Simulation summary

tetragonal Cu₂BeGeS₄ in No. 82, -1% equibiaxial strain in (001) / r²SCAN / median optical transition energy E_med: 5.508 eV / energy relative to the unstrained structure: 1.478 meV atom⁻¹ / half-trace of the in-plane stress tensor (compression negative): -1.262 GPa